When an O atom (neighbours Ga at 1.96 Å (which has 5 O), Zn at 2.04 Å (4 O), In at 2.09 Å (5 O), In at 2.47 Å (6 O)) in a-InGaZnO4 cooled at a rate of 3 × 10¹² K/s (quenched sample no. 6, free of defects, convolved with a 1 eV broadening function, energies calibrated on the observed peak of ZnO) is calculated with r2SCAN with a full core hole (remark: not checked against measurements; a learned potential made the glass), the σ_peak (O K-edge absorption, 1st of 2 peaks) is 1.18 Mb and the X-ray absorption cross-section σ at the 2nd of 2 O K-edge peaks is 0.79 Mb.